TiN (Fm-3m), freestanding 0.64 nm thick membrane with (100) surface orientation, made, 3 atomic layers, with 5.6 N atoms/nm² adsorbed in an ordered layer on the top face, 300 K, current along [001] by RPBE on rescaled r²SCAN geometries (remark: not checked against measurements) -> G_ball/W 6.85 G₀/nm, area-normalized ballistic conductance 0.828 ×10¹⁵ S/m², ballistic conductance per unit area normalised by its bulk value 0.754, σ/σ_bulk (same constant τ) 0.582, fraction of the adsorbate-free film's ballistic conductance along the same lattice direction 0.785
monoclinic HfO2 (P21/c), C on O's site next to Zr on Hf's site, charge +3, at a 3-fold site of O, C1 symmetry, local vibrational mode: the highest of 2 by r²SCAN (remark: its lab check passed, but had no case like this) -> harmonic wavenumber 1032 cm-1, harmonic vibrational wavenumber after ¹²C → ¹³C isotopic substitution of the defect's C 1008 cm-1, harmonic vibrational frequency with ¹⁸O substituted for ¹⁶O at an O site 1.39 Å from the defect C atom 1015 cm-1
initially bare MgO(100), after replacing 8.5 O per nm² by 2 F each, 1.41 nm² cell by rev-vdW-DF2//r²SCAN+rVV10 (remark: a rebuilt layer, which a real surface needn't reach) -> E_vac(modified) − E_vac(unmodified), each relative to the potential deep in the slab 1.49 eV
β-Ga₂O₃:Si (C2/m, [Si] = 9.5×10²⁰ cm⁻³, on 2.5% of Ga sites), periodic array of neutral dopants, site beside 4 O, at the undoped r2SCAN lattice, no spin-orbit coupling by TASK on r²SCAN geometries (remark: not checked against measurements) -> free-electron density normalized to the dopant density (n/N_dop) 1
reduced-density amorphous InGaZnO₄ (ρ = 4.75 g cm⁻³), O atom (neighbours Ga at 1.81 Å (which has 4 O), Zn at 1.98 Å (4 O), In at 2.14 Å (5 O); 3.23 Å from the defect) at an O vacancy holding one H (charge -1; as H on metal; the missing O was bonded to 2 In and 1 Ga; nearest metals Ga at 1.6 Å, In at 2.3 Å, Ga at 3.3 Å, In at 3.6 Å and In at 3.7 Å) by HSE06 ΔSCF on r²SCAN geometries (remark: not checked against measurements; a learned potential made the glass; metals trap two of the electrons, and in HSE06 such forms are almost never as stable as charge +1; without the cell's charged background, about 0.2 eV higher per unit of positive charge) -> O 1s core-level shift (CLS) from the mean O binding energy in the pristine film -0.52 eV
single Cl dopant replacing a host atom 2.3 Å under the Pd(111) surface by rev-vdW-DF2 (remark: this method missed its lab check on pure metals) -> E_f(Cl_Pd) vs. HCl(g) − 0.5 H₂(g) and solid Pd 2.04 eV, E_seg (vs. equivalent site 4.5 Å deep, negative when this site is preferred) -0.01 eV
amorphous Al2O3 with 7.2 OH per nm², surface Al atom (bonded to 5 O, and to O of the adsorbate; 1.8 Å below the adsorbate-free surface's top heavy atom) beside intact adsorbed Hf(OMe)4, coverage 0.90 per nm² by r²SCAN ΔSCF on r²SCAN+rVV10 geometries (remark: its lab check passed, but had no case like this; one small patch, and a learned potential made the glass; the surface is metastable, as it has a lower form; partly dissociated, with a bond stretched by over 18%; its calibration, in a metal, may not carry over; a bond of the surface opens) -> Al 2p3/2 core-level binding energy (CLBE, from the surface's pre-adsorption vacuum level, aligned to one measured peak) 79.74 eV
HfCl4 adsorbed on GaN(0001), with H on three in four of the top Ga atoms, coverage 0.95 per nm², intact by r²SCAN+rVV10 (remark: the slab has an unscreened polarization field; a bond of the surface opens) -> slab deformation energy 0.86 eV, E(adsorbate in adsorbed geometry) − E(relaxed free adsorbate) 0.95 eV, ΔE_int of the deformed adsorbate and slab -3.98 eV, dispersion component of the adsorption energy from the nonlocal correlation functional -0.54 eV, change in zero-point energy upon adsorption 0.02 eV, harmonic wavenumber of the highest-frequency adsorbate mode 386 cm-1